Computed values

1. Na2GeN2 (P-4m2): HSEsol magnetic moment per atom 0.00 Bohr magnetons per atom
2. Hg3NaO3I (R-3): r2SCAN+rVV10 formation energy per atom -0.60 eV per atom
3. GdB2C2 (P4/mbm): GGA-PBE volume per atom 10.5 Å³ per atom
4. CaBaP2S6 (P21): GGA-PBE mass per unit volume 2.88 g/cm^3, E_compound − E_competing phases 8 meV per atom, cohesive energy Ec 4.04 eV per atom